Formula	Symmetry	Theory	Result
BiSF	P6₃mc	r2SCAN+D3(BJ)	harmonic average of the effective mass of holes over crystal directions 0.708 m_e; Voigt–Reuss–Hill shear modulus 18.71 GPa; VRH-averaged elastic modulus E 50.72 GPa; c11 111.2 GPa; c12 48.48 GPa
ordered Hg₀.₂Cd₀.₈Te	R3m	LDA	Voigt–Reuss–Hill shear modulus 15.12 GPa; VRH-averaged elastic modulus E 40.84 GPa; c11 69.78 GPa; c12 35.35 GPa; c13 31.24 GPa; c33 73.47 GPa